First-principles data

CaAsPN$_4$ (space group Cc) by PBEsol -> volume 12.6 Å³/atom
SrCaSi (strontium calcium silicide) (space group P4$_2$/mmc) by TASK (remark: doubtful) -> mean electron mass 0.50 m_e
Be2CdZn3Te6 (space group P3m1), +3% shear strain between [1-100] and [11-20] by r²SCAN -> energy relative to the unstrained cell 2.091 meV/atom, shear stress 0.808 GPa
IrGe (space group P213) by HISS -> density of states within about 0.2 eV of the Fermi level 0.084 states/eV per atom, shear modulus (Hill average) 66.89 GPa, Young's modulus (Hill average) 184.6 GPa, elastic constant C11 348.1 GPa, elastic constant C12 209.6 GPa, elastic constant C44 65.38 GPa